First-principles data

Ti$_2$TaSe$_6$ (C2/m), (001)-plane biaxial strain: -1.2% by optB86b-vdW -> density of states within about 0.2 eV of the Fermi level 0.442 states/eV per atom
TiInSn (Cmcm) by r2SCAN meta-GGA -> density 7.506 g/cm³, mean distance to the nearest neighbour 2.898 Å, lattice constant a 4.074 Å, lattice constant b 14.91 Å, lattice constant c 4.099 Å, mean distance from the Ti site to its 12 nearest neighbours 3.101 Å
NbC (Immm) by DFT-LDA -> density of states within about 0.4 eV of the Fermi level 0.373 states/eV per atom
Hg$_2$CdMgTe$_4$ (Pmm2) by DFT (PBEsol) -> shear modulus (Hill average) 13.22 GPa, Young's modulus (Hill average) 35.75 GPa, Poisson's ratio (Hill average) 0.352, longitudinal speed of sound in a polycrystal 3.013 km/s, transverse speed of sound in a polycrystal 1.442 km/s
ordered Sn$_{0.2}$Si$_{0.8}$ (I$\bar{4}$m2), (001)-plane biaxial strain: +2%, cell clamped out of plane by r2SCAN meta-GGA -> mean distance to the nearest neighbour 2.454 Å, shortest distance from Sn to its first shell of neighbours 2.583 Å, longest distance from Sn to its first shell of neighbours 2.584 Å
AgPt$_5$ (P4/mmm), (100)-plane biaxial strain: +0.8% by DFT-LDA -> volume 15.1 Å³ per atom
Ti$_2$TaCa$_3$O$_9$ (P$\bar{3}$m1) by r2SCAN meta-GGA -> density of states within about 0.4 eV of the Fermi level 0.198 states/eV per atom
LiFeI4 (P2/m), spins ferromagnetic by LAK (remark: doubtful: it includes the strain energy of another functional's geometry) -> formation energy -0.80 eV per atom
SnSc$_4$GeSe$_2$ (P2/m) by DFT (PBEsol) -> formation energy -1.20 eV per atom
Mg2CdZnS4 (P3m1), +2.4% biaxial strain in the (0001) plane by DFT-LDA -> mean electron effective mass 0.19 electron masses
InNi$_4$Y$_2$Si$_3$ (P$\bar{4}$m2) by SevenNet-l3i5 (machine-learned potential) -> lowest optical phonon at the zone centre (negative if imaginary) 77.55 cm⁻¹
PuSe2 (P4/nmm) by M06-SX -> largest spin moment on one atom 5.029 μB